Simulation summary

| formula | space group | system | functional | remark | isotropic hyperfine parameter a for ²⁷Al [MHz] | ²⁷Al dipolar hyperfine coupling b (A_∥ = a_iso + 2b) [MHz] |
|---|---|---|---|---|---|---|
| α-Al2O3 | R-3c | Hf on Al's site next to Mg on Al's site, charge -1, spin 1/2, about C3 symmetry, nucleus: Al with 6 O at 1.86 to 1.99 Å, 3.73 Å from the atom with the most spin | PBEsol on HSE06 geometries | the isotropic part lacks core polarization | 17.7 | 1.29 |
| w-AlN | - | vacancy–calcium complex (VN–CaAl), charge +1, spin 1/2, about Cs symmetry, nucleus: Al with 4 N at 1.87 to 1.93 Å, 2.97 Å from the atom with the most spin, mean of 2 alike | HSE | the isotropic part lacks core polarization | 7.68 | 0.52 |